DFT results

When In-site Mn in rhombohedral ZnInGaO4 (R3m) (modeled as ordered, net defect charge +1 e, 2S = 3, defects at 1 × 10²⁶ m⁻³, scattering by free carriers omitted) is calculated with r²SCAN + T-matrix and Boltzmann transport (remark: this method missed its lab check on dopants that give free carriers; the defect's scattering is probably a little low; leaves out scattering by the defect's spin or reorientation; the change in the bonds probably reaches beyond the atoms calculated; the real, disordered material conducts heat much less well), the mean defect-induced phonon scattering rate at 0.5 THz is 0.012 ns⁻¹, the mean defect-induced phonon scattering rate at 1 THz is 0.19 ns⁻¹, the mean defect-induced phonon scattering rate at 1.5 THz is 1.0 ns⁻¹, the mean defect-induced phonon scattering rate at 2 THz is 3.0 ns⁻¹, the mean defect-induced phonon scattering rate at 3 THz is 40 ns⁻¹ and the mean defect-induced phonon scattering rate at 4 THz is 52 ns⁻¹.